Calculated properties

formula & system & functional & remark & result \\
\hline
fluorinated alpha-Al$_2$O$_3$(0001), 15.3 F/nm² & ligand transfer F* + Al(CH3)3 → CH3* + AlF(CH3)2, which hands CH3 to a top Al atom (originally bonded to 3 O and 3 F), 1.37 nm² slab cell & RPBE//r2SCAN+rVV10 & not checked against measurements; a surface atom is also pulled from its site & reaction energy before product desorption, relative to the separated reactants 0.61 eV \\
otherwise clean GaN(10-10), with one In atom in the nearest like top site that isn't bonded to the site & reaction H* + H* → H2(g) (recombinative desorption) at two bonded surface atoms (Ga-H and N-H), 1.32 nm² cell & ωB97M-V//r2SCAN+rVV10 & not checked against measurements & net reaction energy to the desorbed, separated products 2.03 eV; E$_{rxn}$, adsorbed final state, no desorption 1.85 eV; ΔE$_{des}$ of the gaseous product 0.18 eV \\
CHCHO* → C$_2$H$_2$* + O* on W(110) & - & RPBE//rev-vdW-DF2 & not checked against measurements & ΔE of reaction with adsorbates at infinite separation -2.61 eV \\
a-SiO$_2$ (4.1 OH/nm²) & reaction [C4H9O3P]H* + Hf(NEtMe)4 → [C4H9O3P]Hf(NEtMe)3* + HNEtMe (Hf(NEtMe)4 = tetrakis(ethylmethylamido)hafnium) at a full inhibitor layer of butylphosphonic acid (bound by BuPO3H2 + OH* → PC4H10O3* + H2O; 3.4 per nm²), in-plane cell area 1.45 nm² & ωB97M-V//r2SCAN+rVV10 & not checked against measurements; a chelated product may be lower; one patch of a glass that a learned potential made; the slab has a lower form & ΔE$_r$ for forming the adsorbed products from the non-interacting reactants -2.56 eV; ΔE, separated reactants → separated products -1.97 eV \\
the reaction Al(CH2CHCH2)(C2H5)2* → Al(CH2CHCH2)(C2H5)* + C2H5* on Al/Co-terminated CoAl(110) & - & r2SCAN+rVV10//rev-vdW-DF2 & this method puts whole depositions too far uphill; a bond is so stretched that an adsorbate may be little more than its pieces; the slab's lower magnetic state isn't used & ΔE of reaction with adsorbates at infinite separation -0.61 eV \\
glassy Y$_2$O$_3$ & reaction Y-O + HF → Y-F + H-O of one molecule with one Y-O bond, at one 2.18 Å bond selected for low product energy, attacked Y coordinated by 6 O, leaving O by 3 Y, Y–O–Y angles of 98° and 110° to the breaking bond & PBE0-D3(BJ) on r2SCAN+rVV10 geometries & the same calculation in r2SCAN+rVV10 missed its lab check on reaction energies; a learned potential made the glass; other bonds change too; the search is unsure in glasses with a metal; the molecule falls apart with no barrier; the attacked bond doesn't fully break & energy change on reaction, starting from the free gas and the gas-free glass (negative when favoured) -2.42 eV \\
model native oxide of Cu: Cu$_2$O(100), bridging OH coverage 5.6 per nm² & reaction HfCl4 → HfCl3* + Cl* at a full inhibitor layer of bis(dimethylamino)dimethylsilane (bound by SiMe2(NMe2)2 + H* → SiC4H12N* + C2H7N; 1.4 per nm²), in-plane cell area 1.43 nm² & rev-vdW-DF2//r2SCAN+rVV10 & not checked against measurements; in the adsorbed product the ligand only bridges to the surface & ΔE$_r$ for forming the adsorbed products from the non-interacting reactants -1.03 eV \\
dissociation of adsorbed CCHCHCCHC into adsorbed CCHCHC and CHC on the Si-terminated C54 TiSi$_2$(111) surface & - & RPBE//rev-vdW-DF2 & not checked against measurements; the surface itself rearranges & ΔE of reaction with adsorbates at infinite separation 0.70 eV \\
decomposition of chemisorbed or physisorbed CHC to surface-bound C2 and H on Al/Rh-terminated RhAl(110) & - & rev-vdW-DF2 & not checked against measurements & ΔE of reaction with adsorbates at infinite separation 0.17 eV \\
IrO(CH$_2$CHCH$_2$)* → Ir(CH$_2$CHCH$_2$)* + O* on Ir(111) & - & rev-vdW-DF2 & this method puts whole depositions too far uphill & ΔE of reaction with adsorbates at infinite separation -0.18 eV \\
the reaction AlI* → Al* + I* on Al-terminated Al3Ta(110) & - & RPBE//rev-vdW-DF2 & this method puts whole depositions too far uphill; the surface itself rearranges & ΔE of reaction with adsorbates at infinite separation -0.38 eV \\
AlN(0001) with 0.75 ML OH and 0.25 ML H$_2$O on the top-layer Al sites & etch step *Al + *OH + HF(g) + H2O(g) → *Al-F + H2O(g) + H2O(g) (HF turning OH into H2O, with H2O as the proton's relay), A$_{cell}$ = 1.00 nm² & RPBE//r2SCAN+rVV10 & not checked against measurements; other bonds change too; the polar slab has an unscreened field; the surface is metastable, as it has a lower form & E(separated products) − E(separated reactants) -0.54 eV; energy of the adsorbed products relative to the separated reactants -0.44 eV; total desorption energy of the two gaseous products -0.11 eV \\
the reaction Al(CH3CH(CH2)CH3)2(hfac)* → Al(CH3CH(CH2)CH3)2* + hfac* on Al-terminated θ-CuAl2(001) & hfac: hexafluoroacetylacetonate & rev-vdW-DF2 & this method puts whole depositions too far uphill; the surface itself rearranges & ΔE of reaction with adsorbates at infinite separation 0.18 eV \\
c-[CCCH$_2$CH$_2$CCCH$_2$CH]* + O* → c-[CCCH$_2$CH$_2$CCCHCH]* + OH* on Ru(0001) & - & optB88-vdW//rev-vdW-DF2 & not checked against measurements & ΔE of reaction with adsorbates at infinite separation 0.45 eV \\
the reaction SiBrCl3* → SiCl3* + Br* on Si-terminated TaSi2(10-12) & - & rev-vdW-DF2 & not checked against measurements & ΔE of reaction with adsorbates at infinite separation -1.21 eV \\
the reaction Ta(N(CH3)2)4N* → Ta(N(CH3)2)4* + N* on N-terminated ε-TaN(10-11) & - & rev-vdW-DF2 & this method puts whole depositions too far uphill & ΔE of reaction with adsorbates at infinite separation 0.51 eV \\
clean (100) surface of TiN & reaction Ru(tmm)(CO)3 → Ru(tmm)(CO)2* + CO* (Ru(tmm)(CO)3 = tricarbonyl(trimethylenemethane)ruthenium) at a full inhibitor layer of 1-hexyne (bound by BuCCH → C6H9* + ½ H2; 5.6 per nm²), less one molecule per cell,, in-plane cell area 1.78 nm² & rev-vdW-DF2//r2SCAN+rVV10 & not checked against measurements & ΔE$_r$ for forming the adsorbed products from the non-interacting reactants 0.25 eV \\
CHCHCHC* decomposition to CHCHC* and CH* over the Si-terminated (210) facet of TiSi (lattice parameters ordered b < c < a) & - & rev-vdW-DF2 & not checked against measurements & ΔE of reaction with adsorbates at infinite separation 0.58 eV \\
silicon oxycarbide (amorphous, 9 at% C, 0 at% H, model formula Si$_{42}$C$_{10}$O$_{64}$) & reaction Si-O + NH3 → Si-NH2 + H-O of one molecule with one Si-O bond, representative scissile bond of 1.61 Å, attacked Si center 4-fold coordinated by O, departing O 2-fold by Si with a bond angle of 122° & PBE0-D3(BJ) on r2SCAN+rVV10 geometries & the same calculation in r2SCAN+rVV10 missed its lab check on reaction energies; the glass is a bond-switching model; other bonds change too & energy change on reaction, starting from the free gas and the gas-free glass (negative when favoured) 0.95 eV \\
decomposition of surface-bound Co(CH$_3$N(CH$_3$)CH$_2$CHN(CH$_3$)CH$_3$) to adsorbed Co and adsorbed CH$_3$N(CH$_3$)CH$_2$CHN(CH$_3$)CH$_3$ on cobalt (0001) & - & RPBE//rev-vdW-DF2 & this method puts whole depositions too far uphill & ΔE of reaction with adsorbates at infinite separation 0.36 eV \\
reaction SiClCH3* → SiCH3* + Cl* on Ru/Si-terminated CsCl-type RuSi(110) & - & rev-vdW-DF2 & not checked against measurements & ΔE of reaction with adsorbates at infinite separation 0.47 eV \\
Si(100)-2×1:H, with a single H on every dimer atom & reaction Si-H* + Mo(cht)(CO)3 → Si-Mo(CO)3(cht·H)* (Mo(cht)(CO)3 = tricarbonyl(cycloheptatriene)molybdenum), in-plane cell area 1.18 nm² & rev-vdW-DF2//r2SCAN+rVV10 & not checked against measurements & ΔE$_r$ for forming the adsorbed products from the non-interacting reactants -0.21 eV \\
O-O bond scission in adsorbed O$_2$ to give 2 O* on Rh(211) & - & r2SCAN+rVV10//rev-vdW-DF2 & not checked against measurements; the slab's lower magnetic state isn't used & ΔE of reaction with adsorbates at infinite separation -2.60 eV \\
the reaction cyclo[CH(CH2CH3)CH2CH2CH2CH2CH2]* → cyclo[C(CH2CH3)CH2CH2CH2CH2CH2]* + H* on Mo(110) & - & r2SCAN+rVV10//rev-vdW-DF2 & not checked against measurements & ΔE of reaction with adsorbates at infinite separation -0.19 eV \\
amorphous Si$_3$N$_4$ with surface densities of 4.3 NH$_2$ and 4.3 NH per nm² & reaction benzaldehyde → C7H6O* (in which the surface's Si-N bond parts), in-plane cell area 1.16 nm² & HSE06-D3(BJ)//r2SCAN+rVV10 & not checked against measurements; its edge-sharing tetrahedra may be unusually reactive; one patch of a glass that a learned potential made; the slab has a lower form & E(adsorbed products) − E(separated reactants), with the surface annealed -1.54 eV \\
the reaction SiF2N(CH3)2* → SiFN(CH3)2* + F* on Si-terminated NbSi2(10-12) & - & r2SCAN+rVV10//rev-vdW-DF2 & not checked against measurements & ΔE of reaction with adsorbates at infinite separation 0.50 eV \\
loss of iodine to the surface, cyclo[CH(SiI$_2$)CHCHCHCH]* → cyclo[CH(SiI)CHCHCHCH]* + I*, on Ni-terminated δ-Ni$_2$Si(100) (axes b < a < c) & - & rev-vdW-DF2 & not checked against measurements & ΔE of reaction with adsorbates at infinite separation -0.32 eV \\
Ru(CO)$_2$* → Ru(CO)* + CO* on Al-terminated RuAl(100) & - & rev-vdW-DF2 & this method puts whole depositions too far uphill & ΔE of reaction with adsorbates at infinite separation 1.45 eV \\
the reaction Mo(NH3)F4* → Mo(NH2)(HF)F3* on Mo/N-terminated β-Mo2N(001) & - & r2SCAN+rVV10//rev-vdW-DF2 & this method puts whole depositions too far uphill; may include the slab's own magnetism & ΔE of reaction with adsorbates at infinite separation 0.91 eV \\
decomposition of chemisorbed or physisorbed AlHBr$_2$ to surface-bound AlHBr and Br on Al/Sc-terminated Al$_3$Sc(111) & - & optB88-vdW//rev-vdW-DF2 & this method puts whole depositions too far uphill & ΔE of reaction with adsorbates at infinite separation -0.25 eV \\
borosilicate glass with four B to 15 Si (modelled as Si30B8O72) & reaction B-O + NH3 → B-NH2 + H-O of one molecule with one B-O bond, at one 1.36 Å bond picked as typical, with the attacked B bonded to 3 O, and the leaving O to 1 B and 1 Si at an angle of 143° to the bond & rev-vdW-DF2 on r2SCAN+rVV10 geometries & the same calculation in r2SCAN+rVV10 missed its lab check on reaction energies; the glass is a bond-switching model & energy change on reaction, starting from the free gas and the gas-free glass (negative when favoured) 0.24 eV \\
H-covered Si0.5Ge0.5(001)-2×1, strained to the lattice of Si (−2.0%) & reaction H* + H* → H2(g) (recombinative desorption) at the two atoms of one dimer (Ge-H and Ge-H), 2.36 nm² cell & HSE06-D3(BJ)//r2SCAN+rVV10 & not checked against measurements; one random arrangement of the alloy; other bonds change too; the surface rearranged as it relaxed & net reaction energy to the desorbed, separated products 1.42 eV; E$_{rxn}$, adsorbed final state, no desorption 1.35 eV; ΔE$_{des}$ of the gaseous product 0.08 eV \\